DFT results

m-HfO$_2$, In$_{Hf}$–Zr$_{Hf}$ complex, charge +1, spin 1, about C1 symmetry, nucleus: Zr with 7 O at 2.04 to 2.22 Å, part of the defect, 2.15 Å from the atom with the most spin by DD-PBE0 on HSE06 geometries → local spin population from Voronoi analysis -0.017 electrons